First-principles data

Compound, System, Method, Remark, Change in adsorption energy from the clean surface (positive if weaker) [eV]
CoCp2 adsorbed on Co/Si-terminated CoSi(100) precovered with 6.4 Cl per nm², 1.56 nm² cell, r2SCAN+rVV10//rev-vdW-DF2, "the same calculation in rev-vdW-DF2 missed its lab check on clean surfaces; includes a transfer of charge that depends on the cell, and is probably overstated; the energy of spin polarization is rev-vdW-DF2's; the slab's lower magnetic state isn't used; it binds differently on the clean surface", -0.97
Al(CH₃)₂ adsorbed on the Al-terminated Al₃Ti(110) surface precovered with 17.1 Al atoms/nm², 1.4 nm² surface supercell, optB88-vdW//rev-vdW-DF2, the same calculation in rev-vdW-DF2 missed its lab check on clean surfaces; an adsorbed state may be short-lived, 0.29
SiH₃ on the Si-terminated IrSi(011) surface (axes b < a < c) with a precoverage of 15.3 Si per nm², 1.57 nm² surface supercell, r2SCAN+rVV10//rev-vdW-DF2, the same calculation in rev-vdW-DF2 missed its lab check on clean surfaces; an adsorbed state may be short-lived; the layer is metastable, 0.59
HCN adsorbed on the Si-terminated NbSi₂(10-12) surface precovered with 3.9 Si atoms/nm², 1.53 nm² surface supercell, RPBE//rev-vdW-DF2, the same calculation in rev-vdW-DF2 missed its lab check on clean surfaces; the search may have missed a lower arrangement of the layer; the clean surface was searched harder than the layer, 0.69
"OH on the (111) face of iridium precovered by N,N′-dimethylacetamidinate at 2.5 per nm²", "1.61 nm² cell, Me-amd: N,N'-dimethylacetamidinate", r2SCAN+rVV10//rev-vdW-DF2, the same calculation in rev-vdW-DF2 missed its lab check on clean surfaces; the clean surface's cell may differ in width, 0.02
SiH₂CH₃* on (CH₃)₃CN-precovered Si-terminated t-MoSi₂(112) (2.4 (CH₃)₃CN per nm²), 1.65 nm² surface supercell, RPBE//rev-vdW-DF2, the same calculation in rev-vdW-DF2 missed its lab check on clean surfaces; the clean surface's cell may differ in width, 1.08
COOH adsorbed on the MeCp-precovered Rh(111) surface (1.9 MeCp/nm²), 1.57 nm² surface supercell, optB88-vdW//rev-vdW-DF2, the same calculation in rev-vdW-DF2 missed its lab check on clean surfaces; the clean surface's cell may differ in width, -0.15
SiH3Cl adsorbed on Si-terminated Mo3Si(110) precovered with 7.4 Br per nm², 1.35 nm² cell, optB88-vdW//rev-vdW-DF2, the same calculation in rev-vdW-DF2 missed its lab check on clean surfaces; it binds differently on the clean surface, 1.09
Al(C2H5)3 adsorbed on Al/Sc-terminated Al3Sc(111) precovered with 2.5 (MeCp) per nm², 2.03 nm² cell, optB88-vdW//rev-vdW-DF2, the same calculation in rev-vdW-DF2 missed its lab check on clean surfaces; the surface itself rearranges; may include a further rebuilding of the surface; the clean surface's cell may differ in width; it binds differently on the clean surface, 0.42
NH3 adsorbed on Mo(110) precovered with 1.1 PhMe per nm², 1.75 nm² surface supercell, r2SCAN+rVV10//rev-vdW-DF2, the same calculation in rev-vdW-DF2 missed its lab check on clean surfaces; the clean surface's cell may differ in width, 0.20
SiHI2 adsorbed on Ni-terminated δ-Ni2Si(100) (axes b < a < c) precovered with 5.7 Cl per nm², 1.05 nm² cell, rev-vdW-DF2, this method missed its lab check on clean surfaces; an adsorbed state may be short-lived, 0.82
adsorbed Al(C₂H₅)₃ on a NiAl(110) surface terminated by aluminum and nickel and already carrying 2.4 acetylacetonate ligands per square nanometer, "1.64 nm² cell, acac: acetylacetonate", r2SCAN+rVV10//rev-vdW-DF2, the same calculation in rev-vdW-DF2 missed its lab check on clean surfaces; the clean surface's cell may differ in width; it binds differently on the clean surface, 0.26
RuCl₂(CO)₃ adsorbed on O-precovered Ru(0001) with 10.1 O atoms per nm², 1.59 nm² surface supercell, rev-vdW-DF2, this method missed its lab check on clean surfaces; an adsorbed state may be short-lived; it may split as it lands; the clean surface's cell may differ in width; it binds differently on the clean surface, 2.31
SiHCl₃ adsorbed on the Si-terminated (011) surface of MnP-type RhSi (axes b < a < c) with 10.1 F per nm² adsorbed beforehand, 1.58 nm² surface supercell, rev-vdW-DF2, this method missed its lab check on clean surfaces; the surface itself rearranges; the layer rearranges into a lower form than its reference; may include a further rebuilding of the surface; it binds differently on the clean surface, 0.06
NiCp(NO) adsorbed on Si-terminated NiSi2(111) precovered with 7.8 Cl per nm², 1.15 nm² cell, RPBE//rev-vdW-DF2, the same calculation in rev-vdW-DF2 missed its lab check on clean surfaces; an adsorbed state may be short-lived; it binds differently on the clean surface, 0.32
AlI3 adsorbed on Al-terminated θ-CuAl2(001) precovered with 2.2 hfac per nm², "1.83 nm² cell, hfac: hexafluoroacetylacetonate", RPBE//rev-vdW-DF2, "the same calculation in rev-vdW-DF2 missed its lab check on clean surfaces; the surface itself rearranges; the layer rearranges into a higher form than its reference, and a lower one may exist; an adsorbed state may be short-lived; the layer has a lower arrangement that the search missed; the search may have missed a lower arrangement of the layer; the clean surface's cell may differ in width; it binds differently on the clean surface", 2.18
"Co(CO)₃(NO) adsorbed on the CO-precovered (4.4 nm⁻²), Al/Co-terminated CoAl(110) surface", 0.91 nm² surface supercell, RPBE//rev-vdW-DF2, the same calculation in rev-vdW-DF2 missed its lab check on clean surfaces; an adsorbed state may be short-lived, 0.56
"Ti(C₆H₆)₂ on CH₃-covered C54 TiSi₂(111) (Si-terminated, initially 7.7 CH₃/nm²)", 1.82 nm² surface supercell, optB88-vdW//rev-vdW-DF2, the same calculation in rev-vdW-DF2 missed its lab check on clean surfaces; the surface itself rearranges; it binds differently on the clean surface, 0.42
Pt(CH3)3Cp adsorbed on Si-terminated PtSi(011) (axes b < a < c) precovered with 5.7 Cl per nm², 1.58 nm² surface supercell, optB88-vdW//rev-vdW-DF2, the same calculation in rev-vdW-DF2 missed its lab check on clean surfaces; it binds differently on the clean surface, 0.31
SiH₃SiH₂ on the Si-terminated CoSi₂(111) surface with a precoverage of 2.7 Cp per nm², 1.49 nm² surface supercell, rev-vdW-DF2, "this method missed its lab check on clean surfaces; the layer rearranges into a higher form than its reference, and a lower one may exist; a bond is so stretched that an adsorbate may be little more than its pieces; the search may have missed a lower arrangement of the layer; the clean surface was searched harder than the layer; the clean surface's cell may differ in width", 0.85
Ni(dmap)2 adsorbed on Ni/Si-terminated NiSi(111) precovered with 2.6 N(CH3)2 per nm², "1.54 nm² cell, dmap: 1-dimethylamino-2-propoxide", r2SCAN+rVV10//rev-vdW-DF2, "the same calculation in rev-vdW-DF2 missed its lab check on clean surfaces; the layer rearranges into a higher form than its reference, and a lower one may exist; an adsorbed state may be short-lived", 2.23
Al(C₂H₅)₃ on Al-terminated RuAl(100) with 11.2 F atoms per nm² preadsorbed, 1.07 nm² surface supercell, r2SCAN+rVV10//rev-vdW-DF2, "the same calculation in rev-vdW-DF2 missed its lab check on clean surfaces; the layer rearranges into a higher form than its reference, and a lower one may exist; it may split as it lands; it binds differently on the clean surface", 0.31
AlH(CH₃)_ad on the RhAl(110) facet terminated by both Al and Rh and already bearing Cl adatoms at an areal density of 5.9 nm⁻², 1.01 nm² surface supercell, r2SCAN+rVV10//rev-vdW-DF2, the same calculation in rev-vdW-DF2 missed its lab check on clean surfaces; a bond is so stretched that an adsorbate may be little more than its pieces, 0.00